oxygen vacancy near the interface of (110)-oriented In0.5Ga0.5As with Al2O3, 2.5 Å into the amorphous Al2O3 from interface 2, the lower (110) face of In0.5Ga0.5As against Al2O3, at a site bonded to 3 Al
functional: r²SCAN
remark: one site in one model; one charge is only metastable; includes a wider rearrangement of the stack; not converged with the cell's size; a lower structure may be missing; the same calculation in HSE06 missed its lab check
trap energy ET − EV for the +2/+1 transition, with respect to the In0.5Ga0.5As valence band: 0.61 eV
trap energy ET − EV for the +2/0 transition, with respect to the In0.5Ga0.5As valence band: -0.07 eV

CH3OH(ads) → CH3O(ads) + H(ads) on MeCp-covered Ru(0001) (1.9 MeCp/nm²), 1.59 nm² cell
functional: rev-vdW-DF2
remark: this method missed its lab check on clean surfaces' barriers; the clean surface's cell may differ in width
transition-state destabilisation relative to the clean surface, both energies referenced to the gas (positive = less stable): 0.02 eV

Pt (Fm-3m), vacancy-trapped iodine, I next to 12 Pt, including the vacancy's formation, I taken from HI with release of H2
functional: r²SCAN
remark: not checked against measurements; run without spin, though r2SCAN would give the crystal moments
dissolution energy neglecting zero-point vibrations: 2.64 eV
ZPE-corrected solution energy: 2.65 eV

SiO2 on pseudomorphic Si0.75Ge0.25(110) with the in-plane lattice constant of Si, Si dangling bond (backed by three Si, a centre of the Pb family) near the interface, 0.7 Å into the Si0.75Ge0.25 from interface 2, total charge 0, reaction: Si-H + HF → Si-F + H2
functional: HSE06
remark: one path at one site in one model; an end point may not be fully relaxed; not checked against measurements
relative energy of the transition structure (zero: neutral passivated defect alone + gaseous HF): 2.09 eV
reaction energy from isolated reactants to isolated products: -0.58 eV

reaction Al(CH3CH(CH2)CH3)3* → Al(CH3CH(CH2)CH3)2* + CH3CH(CH2)CH3* on Al/Ni-terminated NiAl(110) precovered with 3.0 (EtCp) per nm², 1.64 nm² cell
functional: optB88-vdW//rev-vdW-DF2
remark: the same calculation in rev-vdW-DF2 missed its lab check on clean surfaces' barriers; only an estimate, as no saddle converged; it binds differently on the clean surface
transition-state destabilisation relative to the clean surface, both energies referenced to the gas (positive = less stable): 2.79 eV

alpha-Al2O3 (R-3c), interstitial Pt, net spin 1 μB at charge +1 and 0 μB at charge 0
functional: HISS
remark: such values missed their lab check
vertical PL energy, conduction band electron captured by the defect at q = +1: 2.58 eV
vertical electron photoionization energy of the defect in charge state 0: 6.79 eV
vertical luminescence energy for valence-band hole capture, initial defect charge 0: 2.65 eV
vertical excitation energy from the VBM to the defect level, initial charge state +1: 6.87 eV

Sb_B–H_ad complex in free-standing monolayer h-BN
functional: dielectric-dependent range-separated hybrid r²SCAN
remark: the conduction band edge is a weakly bound state; such values missed their lab check
E_CBM - E(0/+1): 4.96 eV
E_CBM - E(-1/0): 1.99 eV

gaseous MoMe(CO)2, name: dicarbonyl(methyl)molybdenum
functional: G0W0@ωB97X-D3(BJ)//ωB97X-D3(BJ)
remark: not checked against measurements
binding energy of occupied level 1, counted from the highest, with levels of like energy grouped: 7.3 eV
binding energy of occupied level 2, counted from the highest, with levels of like energy grouped: 7.8 eV
binding energy of occupied level 3, counted from the highest, with levels of like energy grouped: 8.0 eV
binding energy of occupied level 4, counted from the highest, with levels of like energy grouped: 8.4 eV
binding energy of occupied level 5, counted from the highest, with levels of like energy grouped: 10.0 eV
binding energy of occupied level 6, counted from the highest, with levels of like energy grouped: 13.8 eV

zinc-blende GaAs (F-43m), interstitial Cl, charge +1
functional: HSE06
remark: from a small supercell, whose images affect the defect strongly; rough, as an atom is too loosely held to be harmonic
on-site force constant of Cl along the softest direction: 0.8 eV/Å²
on-site force constant of Cl along the intermediate principal axis: 5.6 eV/Å²
largest eigenvalue of the on-site force-constant matrix of Cl: 18.9 eV/Å²

SiH3N(CH3)2* → SiH2N(CH3)2* + H* on tetragonal WSi2(112), Si-terminated, 4.0 N(CH3)2 nm⁻² precoverage, 1.24 nm² cell
functional: harmonic transition-state theory on RPBE//rev-vdW-DF2
remark: may be too fast, as any rise to the separated fragments isn't counted
log10 of the reactive sticking probability at 300 °C, assuming no blocking by the layer: -26.6

Al2O3/Al0.25Ga0.75N(0001) interface, Al atom (bonded to 1 H at 1.78 Å, 3 O at 1.83 to 2.17 Å and 1 N at 1.91 Å; 1.9 Å from the defect's centre; 1.1 Å into the amorphous Al2O3 from the interface at the N face (000-1) of Al0.25Ga0.75N) at an O vacancy (charge 0; 1.7 Å into the amorphous Al2O3 from the interface at the N face (000-1) of Al0.25Ga0.75N) in a stack
functional: PBEsol ΔSCF on HSE06 geometries
remark: atoms' shifts narrowly missed their lab check; one small model of the interface; the glass has partly ordered; atoms move off their sites; a bond of the stack has broken; the frozen core made Al's shifts 12% off in test molecules; includes this model's interface dipole
Al 2p binding energy shift referenced to the average in the interior of defect-free Al0.25Ga0.75N: 1.53 eV
Al 2p initial-state shift with respect to the average binding energy in the interior of the Al0.25Ga0.75N without the defect: 1.31 eV
total Al 2p BE shift minus its initial-state part (ref. mean line inside defect-free Al0.25Ga0.75N): 0.22 eV

amorphous In-Ga-O with In:Ga = 1:2, O atom (neighbours Ga at 1.85 Å (which has 4 O), Ga at 1.87 Å (4 O), Ga at 2.01 Å (5 O); 1.96 Å from the defect) at an O vacancy with one H 3.4 Å away (charge +1; as H on metal; the missing O was bonded to 1 In and 3 Ga; the metals nearest to the vacant site are Ga at 1.8 Å, Ga at 2.0 Å, Ga at 2.2 Å, In at 2.7 Å and Ga at 3.3 Å)
functional: r²SCAN
remark: such values missed their lab check; a learned potential made the glass
C_Q(¹⁷O): 6.32 MHz
ηQ: 0.21